| crystal | system | theory | remark | result |
|---|---|---|---|---|
| interstitial nitrogen impurity just beneath the (100) face of molybdenum | 1.3 N nm⁻², minimum-energy site for 2.15 Å ≤ depth ≤ 4.3 Å | rev-vdW-DF2 | this method missed its lab check on pure metals | solution energy of nitrogen with respect to gaseous NH₃ less 3/2 H₂ (exothermic negative) 0.96 eV |
| interstitial B in the subsurface of Al-terminated θ-CuAl₂(001) | 1.4 B nm⁻², minimum-energy site for 2.15 Å ≤ depth ≤ 5 Å | rev-vdW-DF2 | this method missed its lab check on pure metals | solution energy of boron with respect to gaseous BH₃ less 3/2 H₂ (exothermic negative) 0.04 eV; energy difference ΔE with respect to B at the surface adsorption site 0.19 eV |
| interstitial B in the subsurface of Al/Rh-terminated RhAl(110) | B in its lowest-energy position at depths up to 2.15 Å, 1.3 atoms nm⁻² | rev-vdW-DF2 | this method missed its lab check on pure metals | solution energy of boron with respect to gaseous BH₃ less 3/2 H₂ (exothermic negative) 0.32 eV; energy difference ΔE with respect to B at the surface adsorption site 0.72 eV |
| interstitial B in the subsurface of Al/Ru-terminated RuAl(110) | B in its lowest-energy position at depths up to 2.15 Å, 1.3 atoms nm⁻² | r2SCAN+rVV10 on rescaled rev-vdW-DF2 geometries | the same calculation in rev-vdW-DF2 missed its lab check on pure metals; the slab may have a lower magnetic state | solution energy of boron with respect to gaseous BH₃ less 3/2 H₂ (exothermic negative) -0.69 eV; energy difference ΔE with respect to B at the surface adsorption site 0.66 eV |
| subsurface interstitial N under the Ti(0001) surface | 1.9 N atoms/nm², most stable site up to 2.15 Å deep | RPBE on rescaled rev-vdW-DF2 geometries | the same calculation in rev-vdW-DF2 missed its lab check on pure metals; magnetic, but relaxed without spin | solution energy of nitrogen with respect to gaseous NH₃ less 3/2 H₂ (exothermic negative) -2.13 eV; energy difference ΔE with respect to N at the surface adsorption site -0.47 eV |
| interstitial phosphorus impurity just beneath the (110) face of niobium | 1.6 P nm⁻², minimum-energy site for 2.15 Å ≤ depth ≤ 4.3 Å | RPBE on rescaled rev-vdW-DF2 geometries | the same calculation in rev-vdW-DF2 missed its lab check on pure metals | solution energy of phosphorus with respect to gaseous PH₃ less 3/2 H₂ (exothermic negative) 0.10 eV; energy difference ΔE with respect to P at the surface adsorption site 2.00 eV |